WC gives NaYRuH6 in F-43m (-2.4% biaxial strain in the (111) plane) a calculated band-gap energy of 2.5 eV.
PET-MAD-S 1.6 (machine-learned potential) predicts that Cd₂SSe₃Zn₂ in Amm2, No. 38 has a G_Hill of 21.94 GPa, a VRH Young's modulus of 58.33 GPa, a Poisson's ratio (Hill) of 0.329, a longitudinal wave speed c_L in a polycrystal of 4.058 km/s, a transverse wave speed c_T in a polycrystalline solid of 2.047 km/s and a Debye temperature from elastic constants of 234.4 K.